Calculated properties

- WZr₃C₄ (space group Amm2): PET-OMAD-S (machine-learned potential) G_VRH 50.92 GPa, Hill Young's modulus EH 139.0 GPa, Hill-averaged Poisson ratio 0.365, longitudinal sound speed in the polycrystalline material 5.871 km s⁻¹, polycrystalline shear wave velocity 2.706 km s⁻¹, Debye temperature derived from elastic moduli 367.3 K
- TiNb₂MoN₄ (space group Pmm2): r²SCAN cell volume per atom 10.2 A^3/atom
- SrPtMg₂Si (space group I4mm): rMS-RPBEl (remark: doubtful: it includes the strain energy of another functional's geometry) enthalpy of formation -0.54 eV per atom
- Pb₂Sn₂HgS₅ (space group Cm): PBEsol (remark: without LO-TO splitting) highest-frequency Γ mode without LO–TO splitting 310 cm^-1